DFT results

ωB97M-V/C-PCM//B3LYP-D4 run on the aqueous cleavage of the Hf-O bond of Hf(OH)3-OTi(OH)3 (a cluster model of doped or mixed HfO2) by HF with H3O⁺, 3 further explicit waters, etchant at 1 mol/L, its parts already together, a path on which the metal first binds the new group (remark: this method missed its lab check; includes the metal's uptake of water; the metal may hold too few waters; forms with a further bridge, which can be much lower, were left out) finished: free energy of the product complex with respect to the isolated reactants at 25 °C = -147.4 kJ/mol
r2SCAN-D4/SMD//B3LYP-D4 run on aqueous cleavage of the Si-P bond of Si(OH)3-PH2 (a cluster model of phosphorus-doped silicon) by F⁻, 3 additional explicit H₂O, etchant at 1 mol L⁻¹, associative reaction path (remark: this method missed its lab check) finished: free energy of the product complex with respect to the isolated reactants at 25 °C = -55.2 kJ/mol
r2SCAN-D4/SMD//B3LYP-D4 run on the aqueous cleavage of the Si-N bond of Si(CH3)(NH2)2-NHSiH3 (a cluster model of SiCN) by H3PO4 with H3O⁺, 3 further explicit waters, etchant at 1 mol/L, its parts already together, associative path (remark: this method missed its lab check) finished: free energy of the product complex with respect to the isolated reactants at 25 °C = -86.7 kJ/mol
r2SCAN-D4/SMD//B3LYP-D4 run on the aqueous cleavage of the Si-O bond of Si(OH)3-OB(OH)2 (a cluster model of borosilicate glass) by HF2⁻ with NH4⁺, 3 further explicit waters, etchant at 1 mol/L, its parts already together, associative path (remark: this method missed its lab check) finished: free energy of the product complex with respect to the isolated reactants at 25 °C = -7.6 kJ/mol
PBE0-D3(BJ)/SMD//B3LYP-D4 run on the aqueous oxidation of the Si-As bond of SiH2(OH)-AsH2 (a cluster model of arsenic-doped silicon) by H2O2 with F⁻, 3 further explicit waters, etchant at 1 mol/L, its parts already together, multistep oxidation (remark: this method missed its lab check) finished: free energy of the product complex with respect to the isolated reactants at 25 °C = -356.9 kJ/mol
LC-ωPBE-D3(BJ)/SMD//B3LYP-D4 run on Si(NH2)F2-NHSiH3 + 2 HF reaction in water (Si–N cleavage, silicon nitride cluster model), 3 more waters included explicitly, 1 mol dm⁻³ etchant with its components already associated, proceeds associatively (remark: this method missed its lab check) finished: free energy of the product complex with respect to the isolated reactants at 25 °C = -117.9 kJ/mol
PBE0-D3(BJ)/SMD//B3LYP-D4 run on aqueous oxidation of the Ge-Ge bond of Ge(OH)2-Ge on an edge of a ten-atom cage cut from germanium and capped with H, as on a (100) face (a cluster model of germanium) by peracetic acid, 3 extra explicit H2O, [etchant] = 1 M, multistep oxidation pathway (remark: this method missed its lab check) finished: free energy of the product complex with respect to the isolated reactants at 25 °C = -345.3 kJ/mol
LC-ωPBE-D3(BJ)/SMD//B3LYP-D4 run on the aqueous cleavage of the Sn-O bond of SnF3-OSn(OH)3 (a cluster model of SnO2) by HF2⁻, 3 further explicit waters, etchant at 1 mol/L, a path on which the metal first binds the new group (remark: this method missed its lab check; includes the metal's uptake of water; the metal may hold too few waters; forms with a further bridge, which can be much lower, were left out) finished: free energy of the product complex with respect to the isolated reactants at 25 °C = -196.2 kJ/mol
ωB97M-V/C-PCM//B3LYP-D4 run on the aqueous cleavage of the Si-C bond of SiF3-CH2CH2SiH3 (a cluster model of SiC or SiCO) by HF2⁻, 3 further explicit waters, etchant at 1 mol/L, associative path (remark: this method missed its lab check) finished: free energy of the product complex with respect to the isolated reactants at 25 °C = -101.7 kJ/mol
r2SCAN-D4/SMD//B3LYP-D4 run on the aqueous cleavage of the Si-O bond of Si(OH)3-OSi(OH)3 (a cluster model of SiO2) by two HF, 3 further explicit waters, etchant at 1 mol/L, its parts already together, associative path (remark: this method missed its lab check) finished: free energy of the product complex with respect to the isolated reactants at 25 °C = -0.8 kJ/mol
r2SCAN-D4/SMD//B3LYP-D4 run on aqueous Si–Si hydrolysis of the silicon model cluster Si(OH)3–SiH2F, associative mechanism, in pure water, 3 extra water molecules treated explicitly (remark: this method missed its lab check) finished: free energy of the product complex with respect to the isolated reactants at 25 °C = -105.3 kJ/mol
ωB97M-V/SMD//B3LYP-D4 run on the aqueous cleavage of the Ta-O bond of TaO(OH)2-OTaO(OH)2 (a cluster model of Ta2O5) by HF with H3O⁺, 3 further explicit waters, etchant at 1 mol/L, its parts already together, a path on which the metal first binds the new group (remark: this method missed its lab check; includes the metal's uptake of water; the metal may hold too few waters; forms with a further bridge, which can be much lower, were left out) finished: free energy of the product complex with respect to the isolated reactants at 25 °C = -128.5 kJ/mol